Computed values

According to GGA-PBEsol, Cu2RbCs3P2 (space group Pm, monoclinic) has a computed direct gap Eg,dir of 0.912 eV.
According to mTASK, Ga4AlSb5 (space group I-4) has a computed bandgap of 1.1 eV. As measured, Al0.2Ga0.8Sb (alloy, F-43m) has a band gap of 0.94 eV (300 K, cast ingot, p-type 8.6e17 to 2.8e18 cm-3, optical).
At the GGA-PBEsol level, Ag2PbSnCl6 (space group R3) shows a computed bandgap of 2.6 eV.
According to HSE, IrN2 (space group P21/c) has a computed bandgap of 1.2 eV.
According to rev-vdW-DF2, Al5InAsSb5 (space group P3m1, trigonal) has an effective mass of electrons of 0.07 m₀.
At the GGA-PBEsol level, ScIn2AlN4 (space group Cmmm) (remark: without LO-TO splitting) shows a maximum zone-center phonon frequency (no LO-TO splitting) of 649 1/cm.
According to HSE, α-cristobalite SiO2 (+3% uniaxial deformation along [001]) has an a-axis length of 5.087 angstrom, a unit-cell edge length c of 7.296 angstrom, a calculated density of 2.114 g cm⁻³, a mean nearest-neighbor separation of 1.608 angstrom, a shortest center-to-vertex distance in the O coordination polyhedron of 1.608 angstrom and a maximum distance from O to its first-shell neighbors of 1.609 angstrom. Experiment gives unstrained SiO2 (cristobalite, P41212) a density of 2.26 g/cm³ (X-ray density, phase in fly ash sintered at 1200 C, X-ray diffraction). Experiment gives unstrained SiO2 (α-cristobalite, P41212) a = 4.973, c = 6.926 Å.
According to GGA-PBEsol, PtTiO4 (space group I4_1md, tetragonal) (remark: doubtful) has a static relative permittivity of 38.